First-principles data

Zr2TeO6 (space group P21/c) by DFT-r2SCAN → shear modulus 54 GPa, E-modulus 136 GPa
tetragonal AlRu$_4$Si$_3$ (space group P4/mmm) by DFT-r2SCAN → shear modulus 127 GPa, E-modulus 328 GPa
triclinic B$_{16}$Cu$_{15}$HSSe$_{31}$ (space group P1) by r²SCANh → D$_{calc}$ 5.59 g/cc, energy above the convex hull of competing phases 15 meV per atom
rhombohedral CuLa$_2$Te (10-17) surface (space group R-3m) by DFT-r2SCAN → specific surface energy 0.7 J/m2
orthorhombic rhodium vanadate (RhVO$_4$) (space group Cmcm) by DFT-r2SCAN → magnetization M 0.0 Bohr magnetons per atom
tetragonal C$_{19}$Hf$_{26}$Mo$_4$N$_{13}$Nb$_2$ (space group P4/mmm), neutral nitrogen vacancy by DFT-r2SCAN → change in total supercell magnetisation on introducing a vacancy 0.00 Bohr magnetons
Sc17Zr18Re (space group C2) by DFT-PBEsol → magnetization M 0.0 Bohr magnetons per atom
orthorhombic sodium lanthanum titanate (NaLaTi$_2$O$_6$) (space group Pmn2$_1$) by DFT-r2SCAN → D$_{calc}$ 5.09 g/cc, cohesive energy of the solid 6.46 eV/atom
tetragonal BiCsO$_6$RaTe (space group P4$_2$/mmc) by DFT-PBEsol → bulk elastic modulus 119 GPa
LaFeGe2O7 (space group P3221) by r²SCAN+U → D$_{calc}$ 4.92 g/cc, energy above the convex hull of competing phases 63 meV per atom
tetragonal Ta$_2$TlZr (space group P4/nmm) by DFT-r2SCAN → mean atomic volume 21 Å3/atom
orthorhombic SnZr (101) surface (space group Cmcm) by DFT-r2SCAN → specific surface energy 0.9 J/m2
rhombohedral Al$_7$PbS$_{13}$Tl$_3$ (space group R3c) by DFT-r2SCAN → high-frequency dielectric constant ε$_∞$ (r2SCAN) 4.38
trigonal Ca$_2$N$_2$OSn (space group P-3m1) by r²SCAN+rVV10 → formation energy from the elements -1.6 eV/atom
trigonal Ga$_2$GeTe$_2$ (0001) surface (space group P3m1) by r²SCAN+rVV10 → specific surface energy 0.1 J/m2
rhombohedral AgNpO$_4$ (space group R-3m) by DFT-HSE06 → calculated band gap E$_g$ 1.9 eV